Calculated properties

HSE06 run on Ga4InP2As3 (space group Imm2, #44), biaxial ε_∥ = -1.5%, (001) plane finished: volume = 22.5 Å³ per atom